Computed values

When LaMgAl$_3$ (I$\bar{4}$m2) is calculated with r²SCAN (remark: metallic, and in good metals electrons carry most of the heat), the B/G ratio is 1.56, the P-wave velocity V$_P$ is 5.77 km s⁻¹, the S-wave velocity V$_S$ is 3.39 km s⁻¹, the v$_m$ is 3.76 km s⁻¹, the Θ$_D$ is 397 K and the minimum lattice thermal conductivity is 0.88 W/mK.

We ran r²SCAN on Li2Nd2Si3 (Cmcm) and found that its d$_{NN}$(Si–Si) is 2.37 Å, its d$_{NN}$(Li–Li) is 2.59 Å, its closest Li–Si contact distance is 2.60 Å, its closest Nd–Si contact distance is 3.10 Å and its closest Li–Nd contact distance is 3.11 Å.